r²SCAN with HSE06 band edges run on monoclinic Ga2Se3, Mg replacing Ga, site 4a at 0 0.09 0, in the growth that favours it most (remark: further charges may be stable) finished: formation energy in the 0 charge state with the Fermi level at the valence band maximum = 0.84 eV, formation energy in the -1 charge state with the Fermi level at the valence band maximum = 1.39 eV